Simulation summary

Crystal; Symmetry; System; Functional; Remark; Result
C; Fd-3m; O on C's site next to a vacancy of C, net spin 3 μB at charge -1 and 2 μB at charge -2; HSE06; "the spin is unsure; a lower electronic state was found; such values missed their lab check"; "relaxation energy in charge state -1, from the equilibrium geometry of charge state -2 0.27 eV; Huang–Rhys factor in charge state -1, starting from the geometry of charge state -2 3.9; effective phonon energy at charge -1, -1/-2 configuration coordinate 68 meV; relaxation energy in charge state -2, from the equilibrium geometry of charge state -1 0.26 eV; Huang–Rhys factor in charge state -2, starting from the geometry of charge state -1 3.8; effective phonon energy at charge -2, -1/-2 configuration coordinate 67 meV"
α-quartz O₂Si; -; Cu at an interstitial site adjacent to B on the Si site, total magnetic moment 1 μB for q = -1 and 0 μB for q = -2, metastable configuration at q = -1; r2SCAN; "it has rearranged away from the named sites; one charge is never the lowest (negative U); such values missed their lab check"; "relaxation energy in charge state -1, from the equilibrium geometry of charge state -2 1.08 eV; Huang–Rhys factor in charge state -1, starting from the geometry of charge state -2 40; effective phonon energy at charge -1, -1/-2 configuration coordinate 20 meV; relaxation energy in charge state -2, from the equilibrium geometry of charge state -1 1.08 eV; Huang–Rhys factor in charge state -2, starting from the geometry of charge state -1 39; effective phonon energy at charge -2, -1/-2 configuration coordinate 21 meV"
tungstenite (S₂W); P6₃/mmc, No. 194; S vacancy, spin magnetic moments of 0 and 1 μB in charge states 0 and -1, respectively; r2SCAN; such values missed their lab check; "relaxation energy in charge state 0, from the equilibrium geometry of charge state -1 0.09 eV; Huang–Rhys factor in charge state 0, starting from the geometry of charge state -1 5.8; effective phonon energy at charge 0, 0/-1 configuration coordinate 16 meV; relaxation energy in charge state -1, from the equilibrium geometry of charge state 0 0.09 eV; Huang–Rhys factor in charge state -1, starting from the geometry of charge state 0 5.8; effective phonon energy at charge -1, 0/-1 configuration coordinate 16 meV"
Ge; -; Li at an interstitial site adjacent to a lattice vacancy, spin magnetic moments of 1 and 0 μB in charge states -2 and -3, respectively; DD-r2SCAN; "from an extrapolated curve; such values missed their lab check"; "relaxation energy in charge state -2, from the equilibrium geometry of charge state -3 0.05 eV; Huang–Rhys factor in charge state -2, starting from the geometry of charge state -3 4.4"